optB88-vdW on rev-vdW-DF2 geometries predicts that an ordered monolayer of the phosphonic acid C6H7O3P (R-PO(OH)2 → RPO3H* + ½ H2, R = phenyl) on pristine TiC(100) (3.57 molecules per nm², 1 per cell) (remark: this kind of calculation missed its lab check; such changes were mostly too negative; noisy by about 0.05 eV) has a ΔΦ of -0.44 eV. PBEsol gives Cr at the Σ19 (116)[1-10] symmetric tilt grain boundary in bcc Mo (one solute atom per 0.61 nm²) (remark: only its sign in r2SCAN was checked against measurements) a Δ(2γ_int) per solute atom in the Rice-Wang model, solute in the as-cleaved position (negative = embrittling) of 0.97 eV.